First-principles data

Formula  Symmetry  Method  Second-order elastic constant C44 [GPa]  νH  Polycrystalline longitudinal sound velocity [km/s]  Transverse acoustic velocity vT in polycrystalline form [km/s]  Elastic Debye temperature θD [K]
Hg2SSe  I-42d  PBEsol  23.20  0.376  3.110  1.386  154.8